Calculations on CH6BF4N3 (space group R3m) with rVV10 yield an electron effective mass of 0.81 mₑ.

Calculations on N8Si3Sn3 (space group C2) (+1.5% uniaxial deformation along [001]) with r2SCAN yield an electron effective mass of 0.26 mₑ.